First-principles data

PBEsol run on Ti2CN [R-3m] finished: phonon-limited resistivity along the most conductive direction at 300 K = 11.69 μΩ·cm, resistivity anisotropy ρ_max/ρ_min = 1.02, electron-phonon resistivity at 77 K in the Ziman approximation = 0.48 μΩ·cm, phonon-limited temperature coefficient of resistivity α (300 K) = 0.509 % per K, τ_Drude(300 K) = 10.5 fs, unscreened plasma energy ħω_p calculated with the PBEsol functional = 6.28 eV
r²SCAN run on Hg1 Po3 Pt2 [P-3m1] finished: phonon-limited resistivity along the most conductive direction at 300 K = 68.00 μΩ·cm